First-principles data

At the LDA level, As2 Se1 Y3 in C2/m, No. 12 shows a density of electronic states g(E) within roughly 0.4 eV on either side of the Fermi level of 0.277 states/eV per atom.
According to rVV10, Hf1 Mo1 S8 Ti2 in P3m1, No. 156 has a density of electronic states g(E) within roughly 0.4 eV on either side of the Fermi level of 0.343 states/eV per atom, a G_VRH of 29.85 GPa, a Hill-averaged Young's modulus of 73.05 GPa, a c11 of 143.9 GPa, a c12 of 28.37 GPa and a c13 of 13.23 GPa.
At the rev-vdW-DF2 level, Ba2 Co1 Fe1 Mn2 P4 in C222, No. 21 shows a density of electronic states g(E) within roughly 0.4 eV on either side of the Fermi level of 0.814 states/eV per atom.
According to r²SCAN, ordered Ta1.5Nb0.5Ni in Amm2, No. 38 has a density of electronic states g(E) within roughly 0.4 eV on either side of the Fermi level of 0.854 states/eV per atom, a frequency of the highest optical mode at Γ in the computed cell of 239.6 cm-1 and an enthalpy of mixing ΔH_mix from the Fmmm end members Ta2Ni and Nb2Ni of 0.210 meV per atom.